rev-vdW-DF2 predicts that LiAuTaCl6 in R3 (-1% uniaxial strain along [1-100]) (remark: doubtful: the average over energy may be far from the value at the Fermi level itself, and can even change the other way) has a density of states within about 0.2 eV of the Fermi level of 0.627 states/eV per atom.

DFT-PBEsol predicts that NbO4V in #65 ((001) plane strained biaxially by -0.8%) has a density of states within about 0.2 eV of the Fermi level of 0.606 states/eV per atom, a spin polarisation near the Fermi level of 84.29 %, a largest spin moment on one atom of 1.502 μB, an energy relative to the unstrained cell of 1.957 meV/atom and a mean in-plane stress, positive in tension of -2.965 GPa.

DFT-PBEsol gives MoN2V in #164 ((0001) plane strained biaxially by +1.2%) a density of states within about 0.2 eV of the Fermi level of 0.477 states/eV per atom, a mean Fermi velocity of 4.825 10⁵ m/s, an energy relative to the unstrained cell of 5.767 meV/atom and a mean in-plane stress, positive in tension of 8.440 GPa.

PW91 predicts that ZrMoSiGe in Pmm2 (on the lattice of ZrTiSiGe) has a density of states within about 0.2 eV of the Fermi level of 0.881 states/eV per atom.

LAK predicts that AlCu2Ni in #65 ((010) plane strained biaxially by +3%) has a density of states within about 0.2 eV of the Fermi level of 0.524 states/eV per atom and a mean Fermi velocity of 4.830 10⁵ m/s.

DFT-r2SCAN gives HgPdSi2 in #63 a density of states within about 0.2 eV of the Fermi level of 0.434 states/eV per atom.

DFT-PBEsol predicts that RuTa4 in #139 (pressurized to 3 GPa) has a density of states within about 0.2 eV of the Fermi level of 0.576 states/eV per atom.

r2SCAN+rVV10 gives AuMg in #166 a density of states within about 0.2 eV of the Fermi level of 0.305 states/eV per atom and a mean Fermi velocity of 11.31 10⁵ m/s.

DFT-PBEsol predicts that ZrTa3Si4 in Pmm2 (at 1.5 GPa) has a density of states within about 0.2 eV of the Fermi level of 0.445 states/eV per atom.

DFT-PBE predicts that BaPtSb in #187 has a density of states within about 0.2 eV of the Fermi level of 0.661 states/eV per atom.

DFT-r2SCAN gives MoReSe4 in #187 a density of states within about 0.2 eV of the Fermi level of 0.554 states/eV per atom.

DFT-r2SCAN predicts that C2Nb3Zr in #8 has a density of states within about 0.2 eV of the Fermi level of 0.624 states/eV per atom.

r2SCAN+D3(BJ) gives HfTiSe2Te2 in P3m1 (-1% biaxial strain in the (0001) plane) a density of states within about 0.2 eV of the Fermi level of 0.236 states/eV per atom, an energy relative to the unstrained cell of 2.169 meV/atom and a mean in-plane stress, positive in tension of -1.106 GPa.

DFT-PBEsol predicts that Mo2TaW3 in #38 (sheared by +2.25% between the [100] and [001] axes) has a density of states within about 0.2 eV of the Fermi level of 0.442 states/eV per atom, an energy relative to the unstrained cell of 3.176 meV/atom and a shear stress of 2.877 GPa.

PW91 predicts that NbP in P63/mmc (started as NiAs type) has a density of states within about 0.2 eV of the Fermi level of 0.440 states/eV per atom.

DFT-PBE gives AlFeNiRu in #216 (uniaxial strain ∥ [111]: +1.6%, transverse dimensions constant) a density of states within about 0.2 eV of the Fermi level of 0.804 states/eV per atom, a mean Fermi velocity of 2.362 10⁵ m/s, a spin polarisation near the Fermi level of -63.60 %, a largest spin moment on one atom of 2.940 μB, an energy relative to the unstrained cell of 3.163 meV/atom and a uniaxial stress, positive in tension of 5.192 GPa.

DFT-r2SCAN predicts that AsCoPV in #156 (pressurized to 1.5 GPa) has a density of states within about 0.2 eV of the Fermi level of 0.674 states/eV per atom and a mean Fermi velocity of 3.081 10⁵ m/s.

WC gives PtSe2Te2Ti in #164 (pressurized to 4 GPa) a density of states within about 0.2 eV of the Fermi level of 0.593 states/eV per atom, a spin polarisation near the Fermi level of 31.26 % and a largest spin moment on one atom of 0.238 μB.

DFT-PBEsol predicts that Ce2CuS4 in #139 (keeping the Gd2CuS4 lattice) has a density of states within about 0.2 eV of the Fermi level of 1.790 states/eV per atom, a spin polarisation near the Fermi level of 93.89 % and a largest spin moment on one atom of 0.756 μB.

RPBE predicts that CoPtSi in #6 has a density of states within about 0.2 eV of the Fermi level of 0.712 states/eV per atom, a spin polarisation near the Fermi level of -60.43 % and a largest spin moment on one atom of 1.438 μB.

DFT-PBE predicts that diindium tritelluride in #156 has a density of states within about 0.2 eV of the Fermi level of 0.358 states/eV per atom.

DFT-PBE predicts that IrPt2 in #71 (+3% equibiaxial strain in (001), other strain components zero) (remark: doubtful: the average over energy may be far from the value at the Fermi level itself, and can even change the other way) has a density of states within about 0.2 eV of the Fermi level of 1.867 states/eV per atom.

DFT-PBEsol gives CoCuSn2Ta2 in #156 a density of states within about 0.2 eV of the Fermi level of 0.738 states/eV per atom.

DFT (LDA) gives MoSe4Sn in #156 (pressurized to 4 GPa) (remark: doubtful) a density of states within about 0.2 eV of the Fermi level of 0.265 states/eV per atom.